[rev-vdW-DF2] α-cristobalite SiO2(101) with 4.9 single silanols per nm², band of the O-H stretch of hydrogen-bonded OH bonded to Si (one mode per cell) at the reacting site before the step O-Ru(C5H5)* + HCOOH → O-Ru(O2CH)* + CpH (earlier: RuCp2 binds at O-H and loses Cp as CpH), 1.6 nm² cell (remark: such values missed their lab check in r2SCAN+rVV10): harmonic wavenumber = 3370 cm-1